Simulation summary

Within DFT-HSE06, In6P3SbAs2 in Cm is found to have a volume of 28.0 Å³ per atom. CsMg2Hg2As3 in Pmmm was studied in PET-OMAD-S+D3(BJ) (machine-learned potential), where its volume equals 24.5 Å³ per atom. monoclinic Ag2CsRbTe2 in C2/m was studied in DFT-PBEsol, where its volume equals 34.6 Å³ per atom. Within DFT (LDA), tetragonal AgKTe in P4/nmm is found to have a volume of 27.8 Å³ per atom.